DFT results

Formula  Space group  Theory  Result
Sr3GaN3  P6_3/m, #176  Boltzmann equation in the hybrid HSE06  share of the lattice thermal conductivity that is tunnelling between modes at 300 K by the Boltzmann equation in HSE06 4.65 %; ratio of the best direction's lattice thermal conductivity to the worst's at 300 K by the Boltzmann equation in HSE06 1.54; lattice thermal conductivity in its worst direction at 300 K by the Boltzmann equation in HSE06 4.10 W/(m K); mean width of the phonons, as a share of their frequency, at 300 K by the Boltzmann equation in HSE06 2.37 %; mean lattice thermal conductivity in HSE06 at 300 K 4.84 W/(m K)
marcasite-type RuP2  Pnnm  Boltzmann equation in the hybrid HSE06  share of the lattice thermal conductivity that is tunnelling between modes at 300 K by the Boltzmann equation in HSE06 0.15 %; ratio of the best direction's lattice thermal conductivity to the worst's at 300 K by the Boltzmann equation in HSE06 1.16; lattice thermal conductivity in its worst direction at 300 K by the Boltzmann equation in HSE06 49.79 W/(m K); mean width of the phonons, as a share of their frequency, at 300 K by the Boltzmann equation in HSE06 0.31 %; mean lattice thermal conductivity in HSE06 at 300 K 53.5 W/(m K)
Sr2GaNbO6  I4/m, #87  Boltzmann equation in the hybrid HSE06  share of the lattice thermal conductivity that is tunnelling between modes at 300 K by the Boltzmann equation in HSE06 15.77 %; ratio of the best direction's lattice thermal conductivity to the worst's at 300 K by the Boltzmann equation in HSE06 1.22; lattice thermal conductivity in its worst direction at 300 K by the Boltzmann equation in HSE06 3.69 W/(m K); mean width of the phonons, as a share of their frequency, at 300 K by the Boltzmann equation in HSE06 3.53 %; mean lattice thermal conductivity in HSE06 at 300 K 3.96 W/(m K)
BaGe6N8  Imm2, #44  Boltzmann equation in the hybrid HSE06  share of the lattice thermal conductivity that is tunnelling between modes at 300 K by the Boltzmann equation in HSE06 2.74 %; mean width of the phonons, as a share of their frequency, at 300 K by the Boltzmann equation in HSE06 0.87 %; mean lattice thermal conductivity in HSE06 at 300 K 9.92 W/(m K)